Formula; Case; Functional; Remark; Result
reaction Ru(acac)2(CO)2* → Ru(acac)(CO)2* + acac* on Ru/Si-terminated CsCl-type RuSi(110); acac: acetylacetonate; RPBE//rev-vdW-DF2; "DFT didn't follow the whole path; the reactant is unbound in this method, so this means little"; activation barrier relative to the adsorbed reactant 1.29 eV
Si dangling bond (backed by two Si and one O) with As in place of the Si near the interface of HfO2/SiO2 on Si(001); 0.6 Å into the Si from interface 1, the upper (001) face of Si against SiO2; DFT-HSE06; "one site in one model; shallow levels aren't counted"; most stable charge state over the full Si bandgap 0.00 e
Zr(NEtMe)4 adsorbed on hydroxylated monoclinic ZrO2(-111), with 4.5 bridging OH per nm²; coverage 0.75 per nm², intact; rev-vdW-DF2//r2SCAN+rVV10; "not checked against measurements; a bond of the surface opens"; adsorbate binding energy Eb (more negative = stronger binding) -1.64 eV
amorphous phase of HfAl2O5; one He atom, at one cell's bottleneck, in a ring of 2 Al, 2 Hf and 4 O atoms, centred 1.59 Å from the nearest atom of the undisturbed glass, closest contact He to O 1.99 Å; rev-vdW-DF2 on r2SCAN+rVV10 geometries; "not checked against measurements; a learned potential made the glass"; "ETS − E_gas for permeation (TS: highest point of the easiest path through the glass, gas: free-gas reference state) 1.69 eV; energy barrier for diffusion along the easiest path through the glass (highest point minus lowest-energy site) 1.35 eV"